Computed values

Crystal & Symmetry & Case & Functional & Remark & Result \\
\hline
WN (tungsten mononitride) & Pm$\bar{3}$m, #221 & Ni solute, element-rich limits at μ$_{i}$ = μ$_{i}$(pure element) or where a vacancy formation energy reaches zero, other compounds neglected & RPBE on r2SCAN geometries & not checked against measurements; this route is in doubt & equilibrium interstitial diffusion activation energy Q in the W-rich limit, measured from its lowest-energy site 5.20 eV; equilibrium interstitial diffusion activation energy Q in the N-rich limit, measured from its lowest-energy site 5.20 eV \\
MoN (molybdenum mononitride) & Pnma, #62 & W solute, element-rich limits at μ$_{i}$ = μ$_{i}$(pure element) or where a vacancy formation energy reaches zero, other compounds neglected & PBEsol on r2SCAN geometries & not checked against measurements; the perfect host can distort, which makes this less sure; this route is in doubt & equilibrium interstitial diffusion activation energy Q in the Mo-rich limit, measured from its lowest-energy site 11.04 eV; equilibrium interstitial diffusion activation energy Q in the N-rich limit, measured from its lowest-energy site 12.11 eV \\
MoSi$_{2}$ (molybdenum disilicide) & I4/mmm, #139 & Ru solute, element-rich limits at μ$_{i}$ = μ$_{i}$(pure element) or where a vacancy formation energy reaches zero, other compounds neglected & RPBE on r2SCAN geometries & not checked against measurements; may not be converged with the cell's size; this route is in doubt & equilibrium interstitial diffusion activation energy Q in the Mo-rich limit, measured from its lowest-energy site 6.63 eV; equilibrium interstitial diffusion activation energy Q in the Si-rich limit, measured from its lowest-energy site 8.01 eV \\
CoSi$_{2}$ (cobalt disilicide) & Fm$\bar{3}$m, #225 & Ag solute, element-rich limits at μ$_{i}$ = μ$_{i}$(pure element) or where a vacancy formation energy reaches zero, other compounds neglected & RPBE on r2SCAN geometries & not checked against measurements; this route is in doubt & equilibrium interstitial diffusion activation energy Q in the Co-rich limit, measured from its lowest-energy site 3.01 eV; equilibrium interstitial diffusion activation energy Q in the Si-rich limit, measured from its lowest-energy site 3.28 eV \\